{"compound": "metathesis reaction SiF4 + AlI3 → SiF3I + AlFI2 in the gas phase", "method": "ωB97M-V//ωB97X-D3(BJ)", "remark": "not checked against measurements; the saddle lies below the separated products", "ΔH‡(298 K) relative to separated reactants on the singlet surface [kJ mol⁻¹]": 37.6}
{"compound": "bimolecular gas-phase addition step HF + WO2Cl2 → WO(OH)Cl2F", "method": "PBE0-D3(BJ)//ωB97X-D3(BJ)", "remark": "not checked against measurements; part of the path wasn't followed, so the barrier may be higher", "ΔH‡(298 K) relative to separated reactants on the singlet surface [kJ mol⁻¹]": 23.5}
{"compound": "gas-phase reaction WO(OH)2F2 + H2O → WO(OH)3F + HF", "method": "CCSD(T)//ωB97X-D3(BJ)", "remark": "the same calculation in ωB97M-V missed its lab check on activation energies; the saddle lies below the separated products; its basis overbinds saddles with such heavy atoms, so the barrier is probably too low", "ΔH‡(298 K) relative to separated reactants on the singlet surface [kJ mol⁻¹]": -2.8}
{"compound": "gas-phase reaction Al(CH3)Cl2 + HCl → AlCl3 + CH4", "method": "PBE0-D3(BJ)//ωB97X-D3(BJ)", "remark": "the same calculation in ωB97M-V missed its lab check on activation energies", "ΔH‡(298 K) relative to separated reactants on the singlet surface [kJ mol⁻¹]": -1.0}
{"compound": "gas-phase oxidative addition Ir(hfac)(CO)2 + SiH2Cl2 → IrH(SiHCl2)(hfac)(CO)2", "system": "hfac: hexafluoroacetylacetonate", "method": "ωB97M-V//ωB97X-D3(BJ)", "remark": "this method missed its lab check on activation energies", "ΔH‡(298 K) relative to separated reactants on the singlet surface [kJ mol⁻¹]": 46.8}
{"compound": "the gas-phase ligand exchange BH2CH3 + SiH4 → BH3 + SiH3CH3", "method": "PBE0-D3(BJ)//ωB97X-D3(BJ)", "remark": "not checked against measurements", "ΔH‡(298 K) relative to separated reactants on the singlet surface [kJ mol⁻¹]": 52.4}
{"compound": "gas-phase reaction Mo(CH2CHCH2)4 + N2H4 → Mo(CH2CHCH2)3(NH2NH) + CH3CHCH2", "method": "PW6B95-D3(BJ)//ωB97X-D3(BJ)", "remark": "the same calculation in ωB97M-V missed its lab check on activation energies", "ΔH‡(298 K) relative to separated reactants on the singlet surface [kJ mol⁻¹]": 92.0}
{"compound": "protonolysis channel of the gas-phase RhF6 + HN(CH3)2 reaction leading to Rh(N(CH3)2)F5 + HF", "method": "ωB97M-V//ωB97X-D3(BJ)", "remark": "this method missed its lab check on activation energies; spin-contaminated", "enthalpy barrier at 298 K with respect to the free reactants on the doublet potential energy surface [kJ mol⁻¹]": -136.2}